{"compound": "rutile cell of 8 TiO2 formula units with 2 Ti replaced with La and 2 Li inserted interstitially", "system": "lowest arrangement found, stress-free, space group Ima2, the ideal rutile cell's axes a ≤ b, single domain at 0 K and fixed strain", "method": "r2SCAN+rVV10 with PBEsol's Born charges and ε∞", "remark": "this method missed its lab check; the cell is polar, so this may be a frozen ferroelectric's response; undoped rutile TiO2 comes out much too soft", "differential permittivity along b averaged over fields from −1 to +1 MV/cm": 34.7, "field-induced polarization along b at 1 MV/cm [μC/cm2]": 2.99, "volumetric capacitive energy density at 1 MV cm⁻¹ along b [J/cm³]": 1.49}